Calculated properties

A C atom (bonded to H and 2 C, and to Co of the surface; C-C 1.43 to 1.44 Å, C-surface Co 2.02 Å; one of 2 alike) of intact adsorbed PhSH on bare Co(0001) (coverage 1.19 per nm²) was studied in r²SCAN+rVV10 (remark: at best metastable, as a reacted form is lower), where its C-H bond distance equals 1.08 angstrom and its vertical distance above the highest heavy atom of the adsorbate-free surface equals 2.1 angstrom.

Within r²SCAN+rVV10, a C atom (bonded to 2 H, C and Ru) of intact adsorbed RuCpEt(CO)2 on TiN(100) (clean surface) (surface concentration Γ = 0.86 nm⁻²) is found to have a C-H bond distance of 1.10 angstrom, an internuclear distance of the carbon-carbon bond of 1.52 angstrom, a C-Ru bond distance of 2.15 angstrom and a vertical distance above the highest heavy atom of the adsorbate-free surface of 3.1 angstrom.

A C atom (bonded to H, N and C; one of 2 alike) of intact adsorbed pyridine on clean α-Al2O3(1-102) (surface concentration Γ = 0.82 nm⁻²) was studied in r²SCAN+rVV10, where its C-H bond distance equals 1.09 angstrom, its C-N bond distance equals 1.34 angstrom, its internuclear distance of the carbon-carbon bond equals 1.38 angstrom and its vertical distance above the highest heavy atom of the adsorbate-free surface equals 2.1 angstrom.

Within r²SCAN+rVV10, a C atom (in C5H5Co; bonded to H, 2 C and Co; one of 5 alike) of the adsorbed product of the step Co(C5H5)(CO)* → Co(C5H5)* + CO* (earlier: CoCp(CO)2 dissociates at its bond to CO) on bare Pt(111) surface (surface concentration Γ = 0.94 nm⁻²) (remark: the program warned about the relaxation's electronic state; the product may have lower forms) is found to have a C-H bond distance of 1.08 angstrom, a smallest bonded C–C distance of 1.42 angstrom, a maximum C–C bond length of 1.43 angstrom, a C-Co bond distance of 2.05 angstrom and a vertical distance above the highest heavy atom of the adsorbate-free surface of 3.5 angstrom.

Within r²SCAN+rVV10, a C atom (bonded to 2 H, C and I) of intact adsorbed EtI on bare W(110) surface (surface concentration Γ = 0.88 nm⁻²) (remark: at best metastable, as a reacted form is lower) is found to have a C-H bond distance of 1.09 angstrom, an internuclear distance of the carbon-carbon bond of 1.50 angstrom, a C-I bond distance of 2.26 angstrom and a vertical distance above the highest heavy atom of the adsorbate-free surface of 3.5 angstrom.

Within r²SCAN+rVV10, a C atom (bonded to H, O and 2 C) of intact adsorbed iPrOH on bare Cu(100) surface (surface concentration Γ = 0.99 nm⁻²) is found to have a C-H bond distance of 1.10 angstrom, a C-O bond distance of 1.47 angstrom, an internuclear distance of the carbon-carbon bond of 1.51 angstrom and a vertical distance above the highest heavy atom of the adsorbate-free surface of 2.9 angstrom.

A C atom (bonded to 3 H and Si; one of 2 alike) of intact adsorbed SiMe2(NMe2)2 on bare Al(111) (coverage 0.91 per nm²) was studied in r²SCAN+rVV10, where its C-H bond distance equals 1.09 angstrom, its C-Si bond distance equals 1.86 angstrom and its vertical distance above the highest heavy atom of the adsorbate-free surface equals 3.6 angstrom.

A C atom (in C4H11NSi; bonded to 2 H, N and C; one of 2 alike) of reacted SiH3(NEt2) (split into C4H11NSi (on O and Ru) and 2 × H (on Ru)) on Ru(0001) with one hcp-bound O atom per four top-layer Ru atoms (2×2 periodicity) (surface concentration Γ = 0.99 nm⁻²) was studied in r²SCAN+rVV10 (remark: other products may be lower), where its C-H bond distance equals 1.10 angstrom, its C-N bond distance equals 1.49 angstrom, its internuclear distance of the carbon-carbon bond equals 1.52 angstrom and its vertical distance above the highest heavy atom of the adsorbate-free surface equals 1.8 angstrom.

A surface C atom (bonded to H and 3 Si; level with the adsorbate-free surface's top heavy atom) beside reacted EtOH (split into C2H5O (on Si) and H (on C)) on bare 4H-SiC(11-20) (surface concentration Γ = 0.93 nm⁻²) was studied in r²SCAN+rVV10 (remark: other products may be lower), where its C-H bond distance equals 1.09 angstrom, its smallest bond length d(C–Si) equals 1.82 angstrom and its maximum C–Si bond length equals 1.99 angstrom.

A C atom (bonded to H and 2 C; one of 3 alike) of intact adsorbed pyridine on hydroxylated (001) surface of monoclinic HfO2 with 7.6 bridging OH groups per nm² (surface concentration Γ = 0.95 nm⁻²) was studied in r²SCAN+rVV10, where its C-H bond distance equals 1.08 angstrom, its smallest bonded C–C distance equals 1.38 angstrom, its maximum C–C bond length equals 1.39 angstrom and its vertical distance above the highest heavy atom of the adsorbate-free surface equals 3.1 angstrom.

Within r²SCAN+rVV10, a C atom (bonded to H and 2 C; one of 4 alike) of intact adsorbed benzotriazole on clean (-111)-oriented monoclinic ZrO2 surface (surface concentration Γ = 0.75 nm⁻²) is found to have a C-H bond distance of 1.08 angstrom, a smallest bonded C–C distance of 1.38 angstrom, a maximum C–C bond length of 1.41 angstrom and a vertical distance above the highest heavy atom of the adsorbate-free surface of 3.0 angstrom.

Within r²SCAN+rVV10, a C atom (in C7H12NOZr; bonded to H, 2 C and Zr; one of 5 alike) of the adsorbed product of the step O-Zr(C5H5)(NMe2)2* + H2O → O-Zr(C5H5)(NMe2)(OH)* + HNMe2 (earlier: ZrCp(NMe2)3 binds at O-H and loses NMe2 as HNMe2) on a-InGaZnO4 functionalized with OH at 6.9 groups/nm² (surface concentration Γ = 0.86 nm⁻²) (remark: one small patch, and a learned potential made the glass; the surface is metastable, as it has a lower form; the product may have lower forms) is found to have a C-H bond distance of 1.08 angstrom, a smallest bonded C–C distance of 1.41 angstrom, a maximum C–C bond length of 1.42 angstrom, a C-Zr bond distance of 2.56 angstrom and a vertical distance above the highest heavy atom of the adsorbate-free surface of 3.1 angstrom.

A C atom (in C7H9; bonded to H and 2 C; C-C 1.39 to 1.40 Å) of the adsorbed product of the step Ru(EtCp)2 → Ru(EtCp)* + EtCp* on Ir(111) slab with a p(2×2) array of O adatoms in threefold fcc positions (¼ monolayer) (surface concentration Γ = 0.98 nm⁻²) was studied in r²SCAN+rVV10 (remark: the product may have lower forms), where its C-H bond distance equals 1.08 angstrom and its vertical distance above the highest heavy atom of the adsorbate-free surface equals 2.4 angstrom.

A C atom (bonded to 2 H, O and C; one of 4 alike) of intact adsorbed Zr(OEt)4 on SiO2(101) (α-cristobalite, single SiOH: 4.9 nm⁻²) (surface concentration Γ = 0.61 nm⁻²) was studied in r²SCAN+rVV10, where its C-H bond distance equals 1.10 angstrom, its C-O bond distance equals 1.40 angstrom, its internuclear distance of the carbon-carbon bond equals 1.52 angstrom and its vertical distance above the highest heavy atom of the adsorbate-free surface equals 4.1 angstrom.

A C atom (in C3H9O3Sn; bonded to 3 H and O; one of 3 alike) of the adsorbed product of the step O-H* + Sn(OMe)4 → O-Sn(OMe)3* + MeOH on hydroxylated wurtzite ZnO(0001) surface with 5.6 OH per nm² in bridge sites (surface concentration Γ = 0.92 nm⁻²) was studied in r²SCAN+rVV10 (remark: the slab has an unscreened polarization field; the product may have lower forms), where its C-H bond distance equals 1.10 angstrom, its C-O bond distance equals 1.40 angstrom and its vertical distance above the highest heavy atom of the adsorbate-free surface equals 2.0 angstrom.

Within r²SCAN+rVV10, a C atom (bonded to H, 2 C and Ru; C-C 1.42 to 1.52 Å, C-Ru 2.23 Å; one of 2 alike) of intact adsorbed RuCp2 on bare GaN(10-10) (coverage 1.01 per nm²) (remark: partly dissociated, with a bond stretched by over 18%) is found to have a C-H bond distance of 1.08 angstrom and a vertical distance above the highest heavy atom of the adsorbate-free surface of 2.3 angstrom.

A C atom (in C4H10AlO; bonded to H, O and 2 C) of the adsorbed product of the step O-H* + AlMe2(OiPr) → O-AlMe(OiPr)* + CH4 on Ge(100)-2×1 surface saturated with H–Ge–Ge–OH dimers, all oriented the same way within a row (surface concentration Γ = 0.78 nm⁻²) was studied in r²SCAN+rVV10 (remark: the product may have lower forms), where its C-H bond distance equals 1.10 angstrom, its C-O bond distance equals 1.41 angstrom, its internuclear distance of the carbon-carbon bond equals 1.52 angstrom and its vertical distance above the highest heavy atom of the adsorbate-free surface equals 1.8 angstrom.

Within r²SCAN+rVV10, a C atom (in C2H5; bonded to 2 H and C, and to O of the surface) of reacted GaEt3 (split into C4H10Ga (on O) and C2H5CuO (with CuO from the slab, with no bond to the surface)) on Cu2O(111) (clean surface) (surface concentration Γ = 0.81 nm⁻²) (remark: another termination may be more stable; the surface is metastable, as it has a lower form; includes a rearrangement of the slab; other products may be lower) is found to have a C-H bond distance of 1.10 angstrom, an internuclear distance of the carbon-carbon bond of 1.51 angstrom, a C–O bond length to the surface of 1.44 angstrom and a vertical distance above the highest heavy atom of the adsorbate-free surface of 1.8 angstrom.

Within r²SCAN+rVV10, a C atom (in C2H6Al; bonded to 3 H and Al; one of 2 alike) of the adsorbed product of the step O-H* + AlMe3 → O-AlMe2* + CH4 on Si0.5Ge0.5(100) with every Si–Ge dimer saturated by OH (on Si) and H (on Ge), adjacent dimers in a row oppositely oriented (surface concentration Γ = 0.82 nm⁻²) (remark: one random arrangement of the alloy; the product may have lower forms) is found to have a C-H bond distance of 1.09 angstrom, a C-Al bond distance of 1.94 angstrom and a vertical distance above the highest heavy atom of the adsorbate-free surface of 1.9 angstrom.

Within r²SCAN+rVV10, a C atom (bonded to 3 H and C) of intact adsorbed acetic acid on bare zinc-blende ZnS(110) (surface concentration Γ = 0.82 nm⁻²) is found to have a C-H bond distance of 1.09 angstrom, an internuclear distance of the carbon-carbon bond of 1.49 angstrom and a vertical distance above the highest heavy atom of the adsorbate-free surface of 2.8 angstrom.

Within r²SCAN+rVV10, a C atom (in C2H5Zn; bonded to 2 H, C and Zn) of the adsorbed product of the step O-H* + ZnEt2 → O-ZnEt* + C2H6 on rutile SnO2(110) bearing terminal and bridging OH at 4.7 and 4.7 nm⁻² respectively (surface concentration Γ = 0.78 nm⁻²) (remark: the product may have lower forms) is found to have a C-H bond distance of 1.09 angstrom, an internuclear distance of the carbon-carbon bond of 1.53 angstrom, a C-Zn bond distance of 1.94 angstrom and a vertical distance above the highest heavy atom of the adsorbate-free surface of 2.5 angstrom.

A C atom (in C8H26N4Zr; bonded to 3 H and N; one of 8 alike) of reacted Zr(NMe2)4 (turned into C8H26N4Zr (with H2 from the slab, on O)) on hydroxylated anatase TiO2(001) surface (4.7 terminal OH/nm²) (surface concentration Γ = 0.78 nm⁻²) was studied in r²SCAN+rVV10 (remark: the real surface's full reconstruction is left out; other products may be lower), where its C-H bond distance equals 1.09 angstrom, its C-N bond distance equals 1.48 angstrom and its vertical distance above the highest heavy atom of the adsorbate-free surface equals 2.6 angstrom.

A C atom (bonded to 3 H and Si; C-Si 1.86 Å) of intact adsorbed SiMe3(NMe2) on clean In2O3(111) (bixbyite, space group Ia-3) (surface concentration Γ = 0.56 nm⁻²) was studied in r²SCAN+rVV10, where its C-H bond distance equals 1.09 angstrom and its vertical distance above the highest heavy atom of the adsorbate-free surface equals 2.2 angstrom.